| crystal | symmetry | case | method | remark | result |
|---|---|---|---|---|---|
| HfSSe/HfS2 van der Waals bilayer sliding from AbC AcB to AbC BaC stacking, upper HfSSe layer with S facing HfS2, Se facing vacuum and Hf in between | - | sites lettered from the bottom, anions in capitals, strained to a common lattice | r2SCAN+rVV10 | not checked against measurements | interlayer binding energy (in AbC BaC stacking) 16.23 meV/Å²; sliding barrier (out of AbC BaC stacking) 12.56 meV per unit cell; sliding barrier per area (out of AbC BaC stacking) 1.085 meV/Å²; sliding barrier (out of AbC AcB stacking) 11.56 meV per unit cell; peak interlayer shear stress (out of AbC BaC stacking) 255 MPa |
| WF6 adsorbed on α-cristobalite SiO2(101) with 4.9 Cl per nm² | - | coverage 0.61 per nm², intact | RPBE-D3//r2SCAN+rVV10 | not checked against measurements | adsorption energy (negative if bound) -0.27 eV |
| wz-GaN:Ca,Hf with 8.33% Ca and 8.33% Hf as percentages of all cation sites | - | (0001) film at -2% biaxial strain, one quasi-random Ga40Ca4Hf4N48 cell, uniform polarization reversal through the layered hexagonal structure | r2SCAN+rVV10 | not checked against measurements | switching barrier 545.0 meV per formula unit; energy of the reversed state relative to the start, with the dopants left in place 14.5 meV per formula unit; spontaneous polarization (half the charge switched along c) 132.5 μC/cm² |
| amorphous In-Ga mixed oxide with a molar In-to-Ga ratio of 1:1 | - | O atom (bonded to 1 In and 2 Ga at 1.81 to 2.14 Å), defect-free, quenched sample 6 | r2SCAN with semicore states | such values missed their lab check; a learned potential made the glass; the sign means little, as η is near 1 | quadrupole coupling C_Q of ¹⁷O 4.60 MHz |
| gas-phase reaction CH3CH2N(CH3)CH3 → N(CH3)2 + C2H5 | - | - | a collision-limit estimate on PBE0-D3(BJ) with Lindemann falloff | not checked against measurements | log10 of an upper bound on the rate constant in s⁻¹ (300 °C, in 100 Pa of N2) -7.7 |
| chlorine-covered germanium (110) surface | - | neutral As atom on Ge's site, 1.36 nm² cell | RPBE//r2SCAN+rVV10 | r2SCAN+rVV10 missed its lab check; includes the strain of a crowded layer; its electronic state is in doubt | segregation energy from the sixth atomic layer to the third atomic layer (negative if favourable) -0.19 eV |
| reaction MoH2Cp2* → MoH2(cyclo[CCHCHCHCH])(Cp)* + H* on Mo(110) precovered with 11.4 O per nm² | - | 1.75 nm² cell | harmonic transition-state theory on rev-vdW-DF2 | this method missed its lab check on clean surfaces' barriers; an adsorbate's ring lies on the surface, and has nearly left its metal; the layer has a lower arrangement that the search missed; the barrier may be far too high, as the path may not begin at the reactant's lowest pose; may be too fast, as any rise to the separated fragments isn't counted | log10 of the forward rate constant in s⁻¹ (200 °C) 3.9; log10 of the forward rate constant in s⁻¹ (300 °C) 5.6; log10 of the forward rate constant in s⁻¹ (400 °C) 6.7 |
| gaseous La(NHMe)3 | - | name: tris(methylamido)lanthanum | G0W0@ωB97X-D3(BJ)//ωB97X-D3(BJ) | not checked against measurements | binding energy of occupied level 13 (counted from the highest, with levels of like energy grouped) 26.4 eV |
| rock salt Zn0.67Mg0.33O with Se on 4.17% of the anion sites | - | stress-free, one quasi-random Zn32Mg16O46Se2 cell | DFT-PBEsol | the same calculation in r2SCAN+rVV10 missed its lab check | energy relative to the wurtzite phase 128.1 meV per formula unit |
| vacant O site in amorphous In–Mg oxide (In:Mg = 5:1) | - | 20 sampled sites that can trap electrons, Fermi level at the conduction band minimum | DD-PBE0 | a learned potential made the glass; not checked against measurements | share of sites whose stable charge is +2 70 %; share of sites whose stable charge is 0 30 % |
| zinc-blende GaAs | F-43m | interstitial Cr, in the lowest form on its migration path | DFT-r2SCAN | this method missed its lab check | relaxation volume (charge +1, Fermi level at the valence band top) 13.9 Å³; relaxation volume (charge +1, Fermi level at the conduction band bottom) 31.6 Å³ |
| surface reaction Ru(CH2CHCHCH2)(CO)3(ads) → Ru(CH2CHCHCH2)(CO)2(ads) + CO(ads) on CH2CHCHCH2-covered Ru(0001) (1.9 CH2CHCHCH2 per nm²) | - | 1.59 nm² cell | rev-vdW-DF2 | - | Ru-O distance in the transition state (breaking bond) 3.44 Å; magnitude of the transition state's imaginary frequency (rigid slab) 39 cm-1; net Bader charge on the adsorbate in the transition state -1.40 e; zero-point correction to the forward barrier -0.03 eV |
| anatase TiO2 co-doped with 1 Gd substituting for Ti and 1 interstitial H per 16 formula units | - | lowest arrangement found, stress-free, space group P1, the ideal anatase cell's axes a ≤ b | DFT (LDA) | the same calculation in PBEsol on the r2SCAN+rVV10 structure missed its lab check | optical permittivity along a 6.42; optical permittivity along b 6.61; optical permittivity along c 5.98 |
| diamond cubic Si | Fd-3m | Al on Si's site next to Au on Si's site, charge 0, spin 1, about C3v symmetry, nucleus: Si with 4 Si at 2.35 to 2.36 Å, 7.73 Å from the atom with the most spin, mean of 6 alike | r2SCAN on HSE06 geometries | the ground state is unsure | net spin on the atom (in its Voronoi cell) 0.014 electrons |
| one Os atom adsorbed on the Ta-terminated side of a clean θ-TaN(0001) slab | - | - | transition-state theory on r2SCAN+rVV10 with rev-vdW-DF2's prefactor | this method missed its lab check on barriers; the program warned about an electronic state; the slab's magnetism may be an artefact | rate per path of hopping in the easiest direction (25 °C) 25000 s⁻¹; rate per path of hopping in the easiest direction (100 °C) 990000 s⁻¹; rate per path of hopping in the easiest direction (250 °C) 6.5e+07 s⁻¹; rate per path of hopping in the easiest direction (400 °C) 6.6e+08 s⁻¹ |
| Mg-doped antipolar orthorhombic Pbca Hf0.5Zr0.5O2 with 6.25% Mg on the cation sites and 3.12% charge-compensating O vacancies on the O sites | - | clamped to the polar phase's (111) plane at +2% biaxial strain, in its own lowest orientation, one quasi-random Hf15Zr15Mg2O62 cell | DFT-PBEsol | not checked against measurements | energy relative to the polar Pca21 film -5.0 meV per formula unit |